Calculated properties

According to DFT-LDA, Ti2PtAu [Cmmm] has a DOS near EF (about ±0.2 eV) of 1.102 states/eV per atom and a mean Fermi velocity ⟨vF⟩ of 3.766 10⁵ m/s. At the r2SCAN meta-GGA level, Pb2Si3C3 [Pm] shows a DOS near EF (about ±0.2 eV) of 0.274 states/eV per atom. According to MS-PBEl, Ag2CuRu [I-4m2] has a DOS near EF (about ±0.2 eV) of 0.707 states/eV per atom, a mean Fermi velocity ⟨vF⟩ of 3.230 10⁵ m/s, a spin polarization near the Fermi level of -53.05 % and a largest atomic spin magnetic moment of 1.666 μB. At the r2SCAN-L level, PbGe2Si2 [Imm2] shows a DOS near EF (about ±0.2 eV) of 0.054 states/eV per atom.